Q: What does PBE0-D3(BJ)/SMD//B3LYP-D4 give for the aqueous process yielding Si(OH)3(OS(O)2(OH)) + SiH3(OH) from H2SO4 + Si(OH)3(OSiH3) (1 M undissociated species in pure water, implicit solvent only) (remark: checked against only a few measurements)?
A: The ΔG of reaction (25 °C) is 19.3 kJ/mol.

Task: estimate the LC-ωPBE-D3(BJ)/SMD//B3LYP-D4 result for the aqueous reaction between Si(OH)3(N(CH3)2) and HF yielding CH3(NHCH3) plus SiF(OH)3 (1 M undissociated species in pure water, implicit solvent only) (remark: checked against only a few measurements; the continuum hydrates HF too weakly).
Answer: ΔG of reaction (25 °C) -91.7 kJ/mol

Task: estimate the PBE0-D3(BJ)/SMD//B3LYP-D4 result for the aqueous reaction HF + H4O6Si4 (SMILES O1[SiH]2O[SiH]3O[SiH]1O[SiH](O2)O3) → H5FO6Si4 (SMILES O[SiH]1O[SiH]2O[SiH](F)O[SiH](O1)O2) (1 M undissociated species in pure water, implicit solvent only) (remark: checked against only a few measurements; the continuum hydrates HF too weakly).
Answer: ΔG of reaction (25 °C) -82.6 kJ/mol

Task: estimate the ωB97M-V/C-PCM//B3LYP-D4 result for the solution-phase reaction H3PO4 + GeH(OH)(GeH3)2 → H2O + P(O)(OH)2(OGeH(GeH3)2) with water as the solvent (1 M undissociated species in pure water, implicit solvent only) (remark: checked against only a few measurements).
Answer: ΔG of reaction (25 °C) -3.6 kJ/mol

Q: What does PBE0-D3(BJ)/SMD//B3LYP-D4 give for the reaction H2O2 + GaCl2(PH2)(H2O) → H2O + GaCl2(OPH2)(H2O) in aqueous solution (1 M undissociated species in pure water, implicit solvent only) (remark: checked against only a few measurements)?
A: The ΔG of reaction (25 °C) is -310.6 kJ/mol.

Q: What does r2SCAN-D4/SMD//B3LYP-D4 give for the aqueous reaction CH3C(O)OOH + H14Si9 (SMILES [SiH2]1[SiH]2[SiH2][SiH]3[SiH2][SiH]1[SiH2][SiH]3[SiH2]2) → CH3COOH + H14OSi9 (SMILES O1[SiH]2[SiH2][SiH]3[SiH2][SiH]1[SiH2][SiH]([SiH2]2)[SiH2]3) (undissociated molecules at 1 mol/L in pure water, no explicit solvent) (remark: checked against only a few measurements)?
A: The ΔG of reaction (25 °C) is -454.5 kJ/mol.

Q: What does DLPNO-CCSD(T)/CBS//B3LYP-D4 plus ωB97M-V/SMD solvation give for the reaction H2O + Si(OH)3(CH2CH2SiH3) → SiH3(CH2CH3) + Si(OH)4 in aqueous solution (1 M undissociated species in pure water, implicit solvent only) (remark: checked against only a few measurements)?
A: The ΔG of reaction (25 °C) is -109.0 kJ/mol.

Q: What does ωB97M-V/SMD//B3LYP-D4 give for the aqueous reaction H2O2 + GeH(OH)2(GeH3) → H2O + Ge(OH)3(GeH3) (undissociated molecules at 1 mol/L in pure water, no explicit solvent) (remark: checked against only a few measurements)?
A: The ΔG of reaction (25 °C) is -383.8 kJ/mol and the Δ_rE (electronic) is -399.2 kJ/mol.

Task: estimate the PBE0-D3(BJ)/SMD//B3LYP-D4 result for the reaction HF + GeH(OH)(SiH3)2 → H2 + GeF(OH)(SiH3)2 in aqueous solution (1 M undissociated species in pure water, implicit solvent only) (remark: checked against only a few measurements; the continuum hydrates HF too weakly).
Answer: ΔG of reaction (25 °C) -37.5 kJ/mol

Q: What does LC-ωPBE-D3(BJ)/SMD//B3LYP-D4 give for the reaction H2O2 + Ge(OH)2(SiH3)2 → H2O + Ge(OH)2(SiH3)(OSiH3) in aqueous solution (1 M undissociated species in pure water, implicit solvent only) (remark: checked against only a few measurements)?
A: The ΔG of reaction (25 °C) is -449.6 kJ/mol.

Q: What does r2SCAN-D4/SMD//B3LYP-D4 give for the reaction SiHF2(SiH3) + H2O → SiHF2(OH) + SiH4 in aqueous solution (1 M undissociated species in pure water, implicit solvent only) (remark: checked against only a few measurements)?
A: The ΔG of reaction (25 °C) is -131.2 kJ/mol.

Q: What does LC-ωPBE-D3(BJ)/SMD//B3LYP-D4 give for the aqueous reaction H3PO4 + H8O6Si4 (SMILES O[Si]1(O)O[SiH2]O[SiH2]O[SiH2]O1) → Si(OH)2(OP(O)(OH)2)(OSiH2OSiH2OSiH2OH) (1 M undissociated species in pure water, implicit solvent only) (remark: checked against only a few measurements)?
A: The ΔG of reaction (25 °C) is 21.2 kJ/mol.

Q: What does PBE0-D3(BJ)/SMD//B3LYP-D4 give for the aqueous reaction H2O + SiH2Cl(SiH3) → HCl + SiH2(OH)(SiH3) (undissociated molecules at 1 mol/L in pure water, no explicit solvent) (remark: checked against only a few measurements)?
A: The ΔG of reaction (25 °C) is 16.6 kJ/mol.

Task: estimate the r2SCAN-D4/SMD//B3LYP-D4 result for the solution-phase reaction H3PO4 + SiF2(OH)(NHSiH3) → SiH3(NH2) + SiF2(OH)(OP(O)(OH)2) with water as the solvent (1 M undissociated species in pure water, implicit solvent only) (remark: checked against only a few measurements).
Answer: ΔG of reaction (25 °C) -13.7 kJ/mol

Q: What does ωB97M-V/SMD//B3LYP-D4 give for the reaction Si(OH)3(CH3) + HF → CH4 + SiF(OH)3 in aqueous solution (1 M undissociated species in pure water, implicit solvent only) (remark: checked against only a few measurements; the continuum hydrates HF too weakly)?
A: The ΔG of reaction (25 °C) is -133.4 kJ/mol and the Δ_rE (electronic) is -130.0 kJ/mol.

Q: What does PBE0-D3(BJ)/SMD//B3LYP-D4 give for the reaction CH3C(O)OOH + SiHF(SiH3)2 → CH3COOH + SiF(OH)(SiH3)2 in aqueous solution (1 M undissociated species in pure water, implicit solvent only) (remark: checked against only a few measurements)?
A: The ΔG of reaction (25 °C) is -426.4 kJ/mol.

Q: What does PBE0-D3(BJ)/SMD//B3LYP-D4 give for the reaction HCl + In(OH)2(PH2)(H2O) → PH3 + InCl(OH)2(H2O) in aqueous solution (1 M undissociated species in pure water, implicit solvent only) (remark: checked against only a few measurements)?
A: The ΔG of reaction (25 °C) is -60.0 kJ/mol.

Q: What does LC-ωPBE-D3(BJ)/SMD//B3LYP-D4 give for the reaction H2O2 + Si(GeH3)3(OSiH3) → H2O + Si(GeH3)2(OGeH3)(OSiH3) in aqueous solution (1 M undissociated species in pure water, implicit solvent only) (remark: checked against only a few measurements)?
A: The ΔG of reaction (25 °C) is -440.1 kJ/mol.

Q: What does ωB97M-V/C-PCM//B3LYP-D4 give for the aqueous reaction Si(CH3)(OSiH3)3 + H2O → CH4 + Si(OH)(OSiH3)3 (undissociated molecules at 1 mol/L in pure water, no explicit solvent) (remark: checked against only a few measurements)?
A: The ΔG of reaction (25 °C) is -103.2 kJ/mol.

Task: estimate the r2SCAN-D4/SMD//B3LYP-D4 result for HF + Zn(OH)(OIn(OH)2(H2O))(H2O)2 → In(OH)3(H2O) + ZnF(OH)(H2O)2 in aqueous solution (1 M undissociated species in pure water, implicit solvent only) (remark: checked against only a few measurements; the continuum hydrates HF too weakly).
Answer: ΔG of reaction (25 °C) 11.6 kJ/mol

Q: What does LC-ωPBE-D3(BJ)/SMD//B3LYP-D4 give for the reaction HF + GeH(GeH3)3 → GeF(GeH3)3 + H2 in aqueous solution (1 M undissociated species in pure water, implicit solvent only) (remark: checked against only a few measurements; the continuum hydrates HF too weakly)?
A: The ΔG of reaction (25 °C) is -18.0 kJ/mol.

Q: What does ωB97M-V/C-PCM//B3LYP-D4 give for the aqueous reaction HF + SiH2(OH)(GeH3) → SiH2F(OH) + GeH4 (undissociated molecules at 1 mol/L in pure water, no explicit solvent) (remark: checked against only a few measurements)?
A: The ΔG of reaction (25 °C) is -137.8 kJ/mol.

Task: estimate the ωB97M-V/SMD//B3LYP-D4 result for the reaction HF + Ge(OH)(GeH3)2(SiH3) → GeH4 + GeF(OH)(GeH3)(SiH3) in aqueous solution (1 M undissociated species in pure water, implicit solvent only) (remark: checked against only a few measurements; the continuum hydrates HF too weakly).
Answer: ΔG of reaction (25 °C) -44.2 kJ/mol and Δ_rE (electronic) -34.3 kJ/mol

Task: estimate the LC-ωPBE-D3(BJ)/SMD//B3LYP-D4 result for the aqueous reaction H3PO4 + H10N6OSi4 (SMILES O[Si]12N[SiH]3N[SiH](N[SiH](N3)N1)N2) → H13N6O5PSi4 (SMILES N[SiH]1N[SiH]2N[SiH](N1)N[Si](O)(OP(=O)(O)O)N2) (1 M undissociated species in pure water, implicit solvent only) (remark: checked against only a few measurements).
Answer: ΔG of reaction (25 °C) -140.9 kJ/mol